Simulation summary

compound	symmetry	case	method	remark	result	observed
ScCrO4	I41/amd	W substituting for Cr, 1 in 6	HSE06	doubtful: the cell isn't fully relaxed	electronic density of states near the Fermi level (within about 0.4 eV) 0.001 states/eV per atom; net spin magnetic moment per cell 6 Bohr magnetons; largest single-site spin moment (m_max) 1.602 Bohr magnetons	-
orthorhombic Pd₄Au₅	Immm	-	PET-OMat-S (machine-learned potential)	-	ΔH_f -0.10 eV atom⁻¹	-
tetragonal ScZr₃Cu₄	P4/mmm	-	r²SCAN+SOC	-	electronic density of states near the Fermi level (within about 0.2 eV) 1.130 states/eV per atom	-
cubic HfZrMoIr	F4̄3m	neutral Hf_Ir center, vs. pure elements, 32 atoms/cell	PBEsol	-	E_f 1.98 eV	-
InTe	R-3m	sheet, 1 layer	rVV10	-	cleavage energy E_cl 0.32 J/m^2	-
monoclinic lanthanum sulfide (La₂S₃)	C2/m	-	r²SCAN+D3(BJ)	-	calculated width of the largest electronic gap close to E_F 2.447 eV; calculated energy of the lowest unoccupied state relative to the highest occupied state 2.447 eV	La2S3 (phase not stated): band gap = 2.77 eV
μ-Ta₇Ni₆(101̄1) slab	-	8.3 Å thick	EAM (force field)	-	surface energy σ 2.21 J/m^2	-
Nb2Ir2GaSb	I-42d	-	PBEsol	-	G_H 74.92 GPa; Young's modulus (Voigt–Reuss–Hill average) 199.0 GPa; single-crystal elastic constant C11 277.2 GPa; single-crystal elastic constant C12 151.9 GPa; single-crystal elastic constant C13 151.5 GPa; single-crystal elastic constant C33 273.6 GPa	-